Computed values

At the r²SCAN+rVV10 level, RhI3 (rhodium(III) iodide) (space group #148) shows an electron band mass of 2.10 m_e. According to r²SCAN, V6CrFe2 (space group P-3m1) has an unscreened free-electron (Drude) plasma energy of 3.98 eV, a minimum unscreened ħω_p over polarizations of 3.85 eV, a lowest plasmon excitation energy of 10.82 eV, a plasmonic FOM (−Re ε/Im ε) at 633 nm of 0.05, a solar absorptance of an opaque sample of 36 % and a visible light transmittance of a 10 nm film of 16 %.